Calculations on Zr substituting for Ti in Hf3TiN4 (Pm-3m) (1 in 4) with AM05 (remark: doubtful: it includes the strain energy of another functional's geometry) yield an energy of substitution of -0.19 eV. With r2SCAN+rVV10, we obtain for the I_Te defect (site 3 of 5) in triclinic Bi2Sb4Te9 (P-1, No. 2) (1 in 18) (remark: doubtful: it includes the strain energy of another functional's geometry) an energy of substitution of -0.07 eV. Calculations on the Ga_Al defect in tetragonal AlCuNi (I4mm, No. 107) (1 in 9) with PET-OMat-S (machine-learned potential) yield an energy of substitution of 0.48 eV. Calculations on Ge substituting for Ga (site 1 of 2) in Ga2InP3 (P3m1) (1 in 8) with DFT-r2SCAN yield an energy of substitution of 1.74 eV. Calculations on the C_P defect in rhombohedral BP (R3m, No. 160) (1 in 25) with r2SCAN+rVV10 (remark: doubtful) yield an energy of substitution of 1.19 eV. Calculations on the Ga_Ge defect in trigonal GeSi3C3Sn (P3m1, No. 156) (1 in 4) with RPBE (remark: doubtful: it includes the strain energy of another functional's geometry) yield an energy of substitution of -0.07 eV. Calculations on the P_Se defect in a sheet of WSeTe (1 in 12) with DFT-PBEsol yield an energy of substitution of 1.31 eV. Calculations on the Br_Se defect in monoclinic In4SeS3 (Pm, No. 6) (1 in 4) with DFT-PBE (remark: doubtful: it includes the strain energy of another functional's geometry) yield an energy of substitution of 0.34 eV.